Calculated properties

[r²SCAN] (001) BaLaSn surface (I4/mmm) (remark: on (001), C next to Ba, H to Sn): r2SCAN dissociative adsorption energy of CH4 (adjacent fragments) = 1.27 eV
[HSE] LuAl(BO3)2 (R-3): theoretical smallest direct gap = 7.89 eV, crystallographic density D_x = 5.58 g/cc, signed distance to the hull of all other phases (positive above) = 16 meV/atom
[r²SCAN] (110) WBe12 surface (I4/mmm): adsorption energy of intact H2 (r²SCAN) = -0.26 eV
[RPBE] FeCo2 (P4/mmm), (110) surface: N adsorption energy (RPBE) = -0.35 eV
[r²SCAN] Sc9Ga3O2 (P-3m1): degree of elongation of the equilibrium particle shape = 1.02, Wulff shape flatness = 1, area-weighted mean surface energy from the Wulff construction = 1.315 J/m², energy of formation of a 5 nm nanocrystal = -1.082 eV atom⁻¹, degree of sphericity of the equilibrium crystal habit = 0.96
[r²SCAN] CoBe3 (Fm-3m) (remark: the magnetic order is undecided): magnetic moment per atom = 0.00 μB/atom
[r²SCAN] TaAlGe (Fdd2): theoretical bandgap energy = 0.00 eV
[r²SCAN] Ba3In2O6 (I4/mmm): theoretical smallest direct gap = 1.96 eV
[r²SCAN] CuAlGeSe4 (I-4), neutral vacancy on the selenium sublattice: net moment change per monovacancy (ΔM_vac) = 0.00 μ_B
[r2SCAN+rVV10] Ni2SiTe2 (P6_3/mmc): bulk modulus B_0 = 40 GPa
[the study of adsorption in HSE06 (starting from r2SCAN's structures)] lautite (CuAsS), (100) slab (remark: at this coverage): energy of hydrogen adsorption with the Heyd–Scuseria–Ernzerhof (HSE06) functional = 0.37 eV, hydrogen adsorption energy minus sulfur adsorption energy with the HSE06 hybrid functional = -0.40 eV
[r2SCAN+rVV10] Ca6Mg2Cd (P4_2/mnm): crystallographic density D_x = 2.18 g/cc, signed distance to the hull of all other phases (positive above) = 12 meV/atom, crystal binding energy relative to isolated atoms = 2.14 eV atom⁻¹, DOS at the Fermi level = 0.73 per eV per atom
[r²SCAN] (001) Mn6ZnGeN2 surface (P4/mmm): hydrogen adsorption energy calculated with the r²SCAN functional = -0.29 eV, nitrogen adsorption energy calculated with the r²SCAN functional = -1.31 eV, E_ads(H) − E_ads(N) (r2SCAN) = 1.02 eV
[HSE] Zn6VO4(PO4)3 (P1): magnetic moment per atom = 0.00 μB/atom
[r²SCAN] (201) HfNb6Mo2 surface (C2/m): surface energy γ = 2.51 J/m²
[PBE0] LiCa7Zr8(BO3)16 (P1): theoretical bandgap energy = 2.32 eV
[r²SCAN] Sc3AsTe3 (I4_132): bulk modulus B_0 = 50 GPa
[r2SCAN+rVV10] Tl4AgBr4F (Immm), (010) surface (remark: about 0.5 eV more on a face of like energy; the crystal distorts in a learned potential): χ (semilocal DFT) = 3.33 eV, E_vac − E_VBM (semilocal DFT) = 5.42 eV
[the study of a defect (r2SCAN, against HSE06's band edges, with one trapped carrier's self-interaction removed)] Al4TiO8 (C2/m), platinum dopant on an aluminum site: energy of formation of the defect with the Fermi energy at the gap centre, in the growth limit that favours it = 0.47 eV
[r²SCAN] Ti2AuAl (P4/mmm) (remark: the magnetic order is undecided): max. atomic moment = 0.81 μ_B, magnetization = 0.37 T, magnitude of the spin polarization at the Fermi level = 34 %, FM stabilisation energy against the most favourable competing order = 2 meV per magnetic atom
[RPBE] (301) Fe5Pt4 surface (I4/mmm), slab: large: H adsorption energy (RPBE) = -0.39 eV, S adsorption energy (RPBE) = -1.58 eV, difference in energy of adsorption (H minus S) at the GGA-RPBE level = 1.20 eV
[r²SCAN] Lu4Ti3O12 (P-1): magnetic moment per atom = 0.00 μB/atom
[r²SCAN] HfPt2Zn4 (I4/mmm): crystallographic density D_x = 12.89 g/cc, crystal binding energy relative to isolated atoms = 3.74 eV atom⁻¹, DOS at the Fermi level = 0.378 per eV per atom
[HSE06+D3] Sb16Se21S3 (P-1): magnetic moment per atom = 0.00 μB/atom